Simulation summary

With GGA-PBEsol, we obtain for GaBP2 (P-4m2) a lowest optical phonon frequency at Γ (imaginary shown as negative) of 82.54 1/cm, a mean κ_lat (T = 300 K) of 48.75 W/(m K), a lattice contribution to the thermal conductivity normal to the c axis at room temperature of 56.95 W/(m K), a lattice thermal conductivity parallel to c (300 K) of 32.35 W/(m K) and a κ_l,avg (300 K, no isotope scattering) of 51.58 W/(m K).
Calculations on AuPd2Sn (P-6m2) with r²SCAN yield a (ρλ)_ab of 17.46 10⁻¹⁶ Ω m² and a ρ × λ parallel to the c axis of 14.26 10⁻¹⁶ Ω m².
Calculations on NbMoRuC (P-6m2) with PET-MAD-S 1.6 (machine-learned potential) yield an enthalpy of formation of -0.20 eV/atom.
Calculations on WIr2Ti (P4/mmm) with PET-MAD-S 1.6 (machine-learned potential) yield a B_0 of 234 GPa.